Computed values

DFT (r2SCAN) run on HfIrCu (Cmcm) finished: stiffness coefficient c11 = 288 GPa, stiffness coefficient c12 = 153 GPa, stiffness coefficient c13 = 164 GPa, stiffness coefficient c22 = 261 GPa, stiffness coefficient c23 = 151 GPa, stiffness coefficient c33 = 288 GPa
DFT (r2SCAN) run on Ti₂PtCu₃ (Fddd, no. 70) finished: interband ε_2 at 3 eV = 18, interband ε_2 at 5 eV = 11
DFT (r2SCAN) run on Ca₃Ni₂As₄ (C2/m, no. 12) finished: ω_p = 2.72 eV, Fermi velocity v_F (rms) = 3.88 ×10⁵ m/s, ρλ = 28.7 ×10⁻¹⁶ Ω m², plasma frequency along the direction where it is lowest = 1.49 eV, maximum plasma energy ħω_p = 3.64 eV, resistivity–mean free path product along the best axis = 19.1 ×10⁻¹⁶ Ω m²
DFT (r2SCAN) run on Y2Sn3 (P4/m) finished: shortest Sn–Sn bond length = 3.01 Å, nearest-neighbour bond length d(Y–Sn) = 3.05 Å
DFT (r2SCAN) run on Ba₃TmRu₂O₉ (P6₃/mmc, no. 194) finished: formation energy per atom = -2.55 eV per atom
r2SCAN+U run on Sr₃Ti₂VO₈ (P3̄m1, no. 164) finished: absolute value of the nuclear quadrupole coupling constant of vanadium = 1.66 MHz, highest nuclear quadrupole resonance frequency of vanadium = 0.355 MHz
DFT (r2SCAN) run on La₁₂Ni₆Sb (Im3̄, no. 204) finished: formation energy per atom = -0.35 eV per atom
DFT (r2SCAN) run on LaNi₄Si₄ (I4/m, no. 87) finished: ⟨ε_2^inter⟩ (800–2500 nm) = 20